First-principles data

According to LDA, CaLa₂Ga₃ (space group P4/mmm) (+1.2% [001] uniaxial strain) has a density of states within about 0.2 eV of the Fermi level of 0.814 states/eV per atom. At the r²SCAN level, Y2B3C (space group Imm2) shows a density of states within about 0.2 eV of the Fermi level of 0.222 states/eV per atom. According to WC, Pt₅Au (space group P4/mmm) (at a pressure of 5 GPa) has a density of states within about 0.2 eV of the Fermi level of 1.481 states/eV per atom. According to LDA, NbRuIrCo (space group Pmmm) has a density of states within about 0.2 eV of the Fermi level of 0.830 states/eV per atom and a mean Fermi velocity of 4.230 10⁵ m/s. According to r2SCAN+rVV10, Ni2In-type Mg2Sn (space group P63/mmc) has a density of states within about 0.2 eV of the Fermi level of 0.378 states/eV per atom. According to OFR2, IrIn₆ (space group P4/mmm) (-3% (110) biaxial strain) has a density of states within about 0.2 eV of the Fermi level of 0.444 states/eV per atom. At the PBEsol level, PtPdIn (space group C2/m) shows a density of states within about 0.2 eV of the Fermi level of 0.329 states/eV per atom. At the OFR2 level, Ca2GaSn (space group P4/mmm) shows a density of states within about 0.2 eV of the Fermi level of 0.391 states/eV per atom and a mean Fermi velocity of 8.039 10⁵ m/s. According to PBEsol, ZrRhPdAu (space group Pmmm) has a density of states within about 0.2 eV of the Fermi level of 0.186 states/eV per atom, a mean Fermi velocity of 3.706 10⁵ m/s, a shear modulus (Hill average) of 96.73 GPa, a Young's modulus (Hill average) of 251.0 GPa, a Poisson's ratio (Hill average) of 0.297 and a longitudinal speed of sound in a polycrystal of 5.087 km/s. At the HSE06 level, VMo₂ (space group C2/m) shows a density of states within about 0.2 eV of the Fermi level of 0.449 states/eV per atom. At the HSE06 level, NaPd₂ (space group Fd3̄m) shows a density of states within about 0.2 eV of the Fermi level of 0.415 states/eV per atom, a shear modulus (Hill average) of 41.00 GPa, a Young's modulus (Hill average) of 105.6 GPa, an elastic constant C11 of 126.9 GPa, an elastic constant C12 of 61.03 GPa and an elastic constant C44 of 47.46 GPa. At the PBEsol level, WC-type MoN (space group P6̄m2) (shear strain of +1.2% between the [112̄0] and [0001] directions) shows a density of states within about 0.2 eV of the Fermi level of 0.533 states/eV per atom, a mean Fermi velocity of 6.365 10⁵ m/s, an energy relative to the unstrained cell of 0.515 meV/atom and a shear stress of 1.446 GPa. At the r2SCAN+rVV10 level, Ba₂Fe₂Rh₂SbAs₃ (space group C2) shows a density of states within about 0.2 eV of the Fermi level of 0.497 states/eV per atom. According to r²SCAN, LaAgTe (space group P4/nmm) (+1.5% [100] uniaxial strain, lateral dimensions fixed) has a density of states within about 0.2 eV of the Fermi level of 0.220 states/eV per atom, an energy relative to the unstrained cell of 1.580 meV/atom and a uniaxial stress, positive in tension of 1.133 GPa. At the LDA level, TaPd2Al (space group P4/mmm) (+2% biaxial strain in the (001) plane, other dimensions held) shows a density of states within about 0.2 eV of the Fermi level of 0.623 states/eV per atom, a mean Fermi velocity of 5.265 10⁵ m/s, an energy relative to the unstrained cell of 15.52 meV/atom and a mean in-plane stress, positive in tension of 8.137 GPa. According to r²SCAN, Sn₇C₃ (space group Imm2) has a density of states within about 0.2 eV of the Fermi level of 0.214 states/eV per atom. According to PBEsol, Ti₅Sn (space group Cmmm) has a density of states within about 0.2 eV of the Fermi level of 1.227 states/eV per atom. According to SCAN, LuTa2Ge2 (space group I4/mmm) has a density of states within about 0.2 eV of the Fermi level of 0.251 states/eV per atom. At the r²SCAN level, Cu2In (space group C2/c) (-1.2% biaxial strain in the (010) plane) shows a density of states within about 0.2 eV of the Fermi level of 0.273 states/eV per atom, an energy relative to the unstrained cell of 2.376 meV/atom and a mean in-plane stress, positive in tension of -2.071 GPa. At the AM05 level, NbMnRu₂ (space group P4/mmm) shows a density of states within about 0.2 eV of the Fermi level of 0.546 states/eV per atom, a mean Fermi velocity of 3.795 10⁵ m/s, a spin polarisation near the Fermi level of 46.47 % and a largest spin moment on one atom of 3.254 μB. According to r²SCAN, Zr6Si2P (space group P-62m) has a density of states within about 0.2 eV of the Fermi level of 0.294 states/eV per atom. According to LAK, Ti₂ZnSn (space group I4/mmm) has a density of states within about 0.2 eV of the Fermi level of 0.685 states/eV per atom and a mean Fermi velocity of 3.745 10⁵ m/s. At the LDA level, IrRh (space group P4/mmm) shows a density of states within about 0.2 eV of the Fermi level of 1.113 states/eV per atom and a mean Fermi velocity of 5.925 10⁵ m/s. According to HSEsol, HfTa3CN3 (space group Pm-3m) has a density of states within about 0.2 eV of the Fermi level of 0.320 states/eV per atom. At the r²SCAN level, AlSb (space group P6₃/mmc) shows a density of states within about 0.2 eV of the Fermi level of 0.322 states/eV per atom and a mean Fermi velocity of 8.229 10⁵ m/s. At the PBEsol level, AlB₄As₅ (space group R3m) shows a density of states within about 0.2 eV of the Fermi level of 0.103 states/eV per atom. According to SOGGA11, WPt2Ni (space group I4/mmm) has a density of states within about 0.2 eV of the Fermi level of 0.683 states/eV per atom, a mean Fermi velocity of 3.452 10⁵ m/s, a Drude plasma energy (mean over directions) of 4.122 eV, a Drude plasma energy (in the basal plane) of 4.511 eV, a Drude plasma energy (along c) of 3.208 eV and a resistivity times mean free path, ρλ (mean over directions) of 11.85 10⁻¹⁶ Ω m². At the WC level, TiNbMoZn (space group P4mm) (-1% [001] uniaxial strain) shows a density of states within about 0.2 eV of the Fermi level of 0.843 states/eV per atom and a mean Fermi velocity of 2.862 10⁵ m/s. At the PBEsol level, Mo₂AsP (space group Pmc2₁) shows a density of states within about 0.2 eV of the Fermi level of 0.553 states/eV per atom, a shear modulus (Hill average) of 105.1 GPa, a Young's modulus (Hill average) of 269.0 GPa, a Poisson's ratio (Hill average) of 0.279, a longitudinal speed of sound in a polycrystal of 6.460 km/s and a transverse speed of sound in a polycrystal of 3.575 km/s. According to PBEsol, TaNi (space group P4/nmm) (-0.75% biaxial strain in the (001) plane) has a density of states within about 0.2 eV of the Fermi level of 0.545 states/eV per atom, a mean Fermi velocity of 4.538 10⁵ m/s, an energy relative to the unstrained cell of 1.524 meV/atom and a mean in-plane stress, positive in tension of -2.317 GPa. According to PBEsol, NiP2 (space group Pnnm) has a density of states within about 0.2 eV of the Fermi level of 0.256 states/eV per atom, a shear modulus (Hill average) of 86.44 GPa, a Young's modulus (Hill average) of 219.6 GPa, an energy relative to the pyrite structure of 2.9 meV/atom, a Poisson's ratio (Hill average) of 0.270 and a longitudinal speed of sound in a polycrystal of 7.434 km/s. According to SOGGA, Ca₂PdAu (space group Fm3̄m) (-1% (110) biaxial strain) has a density of states within about 0.2 eV of the Fermi level of 0.464 states/eV per atom, a mean Fermi velocity of 6.903 10⁵ m/s, an energy relative to the unstrained cell of 1.542 meV/atom and a mean in-plane stress, positive in tension of -1.077 GPa.